[DFT-r2SCAN] HfZrNi2Cu2In2 in P-4m2: elastic modulus c11 = 240 GPa, elastic modulus c12 = 74.0 GPa, elastic modulus c13 = 122 GPa, elastic modulus c33 = 192 GPa, elastic modulus c44 = 82.7 GPa, elastic modulus c66 = 35.9 GPa
[DFT-r2SCAN] MgZnPdF6 in P-31c: elastic modulus c11 = 162 GPa, elastic modulus c12 = 87.1 GPa, elastic modulus c13 = 78.7 GPa, elastic modulus c33 = 103 GPa, elastic modulus c44 = 50.9 GPa, elastic modulus c15 = 11.8 GPa
[DFT-r2SCAN] Zn2Ir2Ni3 in C2/m: elastic modulus c46 = 2.0 GPa
[r2SCAN+rVV10] La4AsNSe2 in P2/m: elastic modulus c46 = 19.6 GPa